Simulation summary

Task: estimate the HSE06 hybrid DFT result for a Si vacancy with added H near the interface of Si$_4$O$_5$N$_2$ on Si(001) (in the silicon, 3.4 Å away from interface 1) (remark: one site in one model; a nearby site is lower; a lower state of another sort isn't counted; a broken-symmetry spin state; not checked against measurements).
Answer: ΔE$_{pass}$ (molecular H$_2$ reference, E$_F$ at Si midgap, negative if exothermic) -1.01 eV

Task: estimate the HISS result for Al replacing one Si atom near the interface of the SiO$_2$/Si(001) stack after H addition (in the silicon, 3.6 Å away from interface 1) (remark: one site in one model; not checked against measurements).
Answer: ΔE$_{pass}$ (molecular H$_2$ reference, E$_F$ at Si midgap, negative if exothermic) 0.07 eV

Q: What does HSE06 hybrid DFT give for a V_As+2H defect near the interface of Al$_2$O$_3$ on GaAs(001) with an As-terminated surface (0.7 Å beneath the top (001) surface of GaAs, As-terminated, in contact with Al$_2$O$_3$, interface 1) (remark: one site in one model; includes a wider rearrangement of the stack; the defect moves or rebonds away from this site; not checked against measurements)?
A: The ΔE(passivation) with H$_2$ molecules as the source or sink of atoms, for ε$_F$ at midgap in GaAs (negative values exothermic) is -1.03 eV.

Q: What does r2SCAN meta-GGA give for B on Si's site with added H near the interface of pseudomorphic Si0.75Ge0.25 on Si(001) (7.6 Å into the Si0.75Ge0.25 from interface 1) (remark: one site in one model; not checked against measurements)?
A: The ΔE(passivation) with H$_2$ molecules as the source or sink of atoms, for ε$_F$ at midgap in Si$_{0.75}$Ge$_{0.25}$ (negative values exothermic) is 0.73 eV.

Task: estimate the r2SCAN meta-GGA result for Al on Si's site with added H near the interface of nitrided SiO2 on the polar faces of 4H-SiC (5.8 Å deep on the 4H-SiC side of interface 1, nitrided SiO$_2$/Si-face 4H-SiC(0001)) (remark: one site in one model; not checked against measurements).
Answer: ΔE$_{pass}$ (molecular H$_2$ reference, E$_F$ at 4H-SiC midgap, negative if exothermic) 1.20 eV

Q: What does HSE06 hybrid DFT give for a Si vacancy with added 4 H near the interface of HfO$_2$ on Si(001) (depth 3.1 Å in the Si, upper (001) face against HfO$_2$, interface 1) (remark: one site in one model; includes a wider rearrangement of the stack; its rebonding leaves an atom further out short of a bond; not checked against measurements)?
A: The ΔE$_{pass}$ (molecular H$_2$ reference, E$_F$ at Si midgap, negative if exothermic) is -2.09 eV.

Q: What does HSE06 hybrid DFT give for N replacing one Ge atom near the interface of the GeO$_2$/Ge(001) stack after H addition (in the germanium, 4.0 Å away from interface 1) (remark: one site in one model; not checked against measurements)?
A: The ΔE$_{pass}$ (molecular H$_2$ reference, E$_F$ at Ge midgap, negative if exothermic) is -0.60 eV.

Task: estimate the HSE06 hybrid DFT result for a Si vacancy with added H near the interface of HfO2/SiO2 on Si0.75Ge0.25(001) strained to Si (3.1 Å inside Si$_{0.75}$Ge$_{0.25}$ from interface 1, the top Si$_{0.75}$Ge$_{0.25}$ (001) surface capped by SiO$_2$) (remark: one site in one model; the defect moves or rebonds away from this site; not checked against measurements).
Answer: ΔE(passivation) with H$_2$ molecules as the source or sink of atoms, for ε$_F$ at midgap in Si$_{0.75}$Ge$_{0.25}$ (negative values exothermic) -0.81 eV